* Sn2NiCa2 (#12), As dopant on a Sn site (As_Sn) (9-fold site), on 1 of 12 sublattice sites: r2SCAN+rVV10 substitution energy E_sub -1.0 eV
* V2BiYO8 (#119): MS1 E_mix (ref. BiVO4 and YVO4, both I41/amd) 4.14 meV atom⁻¹
* MoW2Ta3 (010) surface (#65), 20.3 Å thick film: r2SCAN calculated band-gap energy 0.0 eV
* Sn2VSe6 (#148), 2D sheet, 1-layer-thick film: r2SCAN+D3(BJ) (remark: not the ground state; doubtful) vacuum work function 6.0 eV
* Zn2AlIn2MnS8 (C2/m): PET-OMat-S (machine-learned potential) E_f -0.7 eV atom⁻¹
* Rh2Mg (#227), Ca dopant on a Mg site (Ca_Mg), on 1 of 8 sublattice sites: MS0 DOS within ~0.4 eV of EF 0.845 states/eV per atom
* In2AlP3 (P21), neutral Al vacancy, 24-atom cell, from the pure elements: r2SCAN (remark: doubtful: it includes the strain energy of another functional's geometry) formation enthalpy 4.7 eV
* GaIn5P2Sb4 (#25), neutral Ga self-interstitial (Ga_i), 24-atom supercell, referenced to the pure elements: HSE06 (remark: doubtful: it includes the strain energy of another functional's geometry) formation enthalpy 1.8 eV
* TiPt3Se8 (P-3m1), neutral Ti-on-Pt antisite (site 1 of 2), 36-atom cell, from the pure elements: optB88-vdW (remark: doubtful: it includes the strain energy of another functional's geometry) formation enthalpy -2.0 eV
* PdCo3 (#123), Ir dopant on a Pd site (Ir_Pd), on 1 of 8 sublattice sites: PBEsol lattice parameter a 2.573 angstrom, lattice parameter c 6.991 angstrom, doped-site bond distance d_avg, averaged over the 12 nearest neighbours 2.590 angstrom, change in average atomic volume -0.101 %
* ordered Ba0.5Sr1.5Zn (#99): r2SCAN DOS within ~0.2 eV of EF 0.826 states/eV per atom
* WNbTe4 (#164): HSE06 DOS within ~0.4 eV of EF 0.371 states/eV per atom
* Cu2O (#224), Te dopant on a Cu site (Te_Cu), on 1 of 16 sublattice sites: HSE06 (remark: doubtful: it includes the strain energy of another functional's geometry) substitution energy E_sub 1.6 eV
* Ga3Y7N2 (#10): r2SCAN lattice parameter a 4.762 angstrom, lattice constant b 4.621 angstrom, lattice parameter c 12.16 angstrom
* ZrGe2Si3N8 (Imm2), neutral Ge vacancy, 28-atom cell, from the pure elements: SevenNet-l3i5 (machine-learned potential) formation enthalpy 6.5 eV
* WMnFeAl (F-43m), (110) surface, 4.1 Å film: PBEsol+SOC vacuum work function 4.8 eV